Calculated properties

Compound & System & Functional & Remark & Co 2p3/2 binding energy shift relative to the substrate peak [eV] \\
\hline
bare Co(0001) & surface Co atom (bonded to 9 Co, and to Al of the adsorbate; 0.2 Å below the adsorbate-free surface's top heavy atom) beside intact adsorbed AlCl3, coverage 1.19 per nm² & RPBE ΔSCF on r2SCAN+rVV10 geometries & its lab check passed, but had no case like this; at best metastable, as a reacted form is lower; about the mean of a spin-split line & -0.09 \\